DFT results

DFT (LDA) predicts that Ru2CoAl2 [I4/mmm, no. 139] has a softest optical mode frequency at q = 0 (negative if unstable) of 154.1 1/cm.
PET-OMat-S (machine-learned potential) predicts that Sc5Ru4Pt [P4/mmm, no. 123] has a softest optical mode frequency at q = 0 (negative if unstable) of 44.89 1/cm.
DFT-PBEsol gives Sc2SiS [R-3m, no. 166] a softest optical mode frequency at q = 0 (negative if unstable) of 194.4 1/cm.
MACE-MPA-0 (machine-learned potential) predicts that ZnInGeAs3 [Cm, no. 8] has a softest optical mode frequency at q = 0 (negative if unstable) of 59.45 1/cm.
DFT-PBEsol predicts that MnIr4 [I4/m, no. 87] (remark: not the ground state) has a softest optical mode frequency at q = 0 (negative if unstable) of 129.6 1/cm.
SevenNet-0 (machine-learned potential) predicts that Hf4NiSn [P4/mcc, no. 124] has a softest optical mode frequency at q = 0 (negative if unstable) of 39.68 1/cm.
DFT-PBEsol gives AuAlS2 [C2/c, no. 15] a softest optical mode frequency at q = 0 (negative if unstable) of 54.66 1/cm.
DFT-PBEsol predicts that Ti5TaIn4 [P4/mmm, no. 123] has a softest optical mode frequency at q = 0 (negative if unstable) of 46.66 1/cm.
MACE-MPA-0+D3(BJ) (machine-learned potential) predicts that GaSiO3 [P-31m, no. 162] has a softest optical mode frequency at q = 0 (negative if unstable) of 175.6 1/cm.
DFT-r2SCAN gives ScBi2AlO6 [P21/c] a softest optical mode frequency at q = 0 (negative if unstable) of 41.04 1/cm.
rVV10 gives BiIn3Te6 [P21/m, no. 11] a softest optical mode frequency at q = 0 (negative if unstable) of 17.04 1/cm.
DFT-PBEsol predicts that VCr2Pt8 [Immm, no. 71] has a softest optical mode frequency at q = 0 (negative if unstable) of 64.45 1/cm.
DFT-PBEsol gives V3W3N4 [P4mm, no. 99] a softest optical mode frequency at q = 0 (negative if unstable) of 80.31 1/cm.
DFT-PBEsol predicts that Cu7Al6 [R-3m] has a softest optical mode frequency at q = 0 (negative if unstable) of 54.49 1/cm.
DFT-PBEsol predicts that PtCu2Al [F-43m, no. 216] has a softest optical mode frequency at q = 0 (negative if unstable) of 130.9 1/cm.
DFT-PBEsol gives Ca3Pt2Au [Cmmm, no. 65] a softest optical mode frequency at q = 0 (negative if unstable) of 18.21 1/cm.